Computed values

a-WO$_{3}$ surface (4.1 OH nm⁻²) representing the native oxide of tungsten, reaction MoCl5 → MoCl4* + Cl* at a full inhibitor layer of butanethiol (bound by BuSH + OH* → C4H9S* + H2O; 4.1 per nm²), simulation cell cross-section 1.46 nm²
functional: rev-vdW-DF2//r2SCAN+rVV10
remark: not checked against measurements; one patch of a glass that a learned potential made
E(adsorbed products) − E(separated reactants): -0.72 eV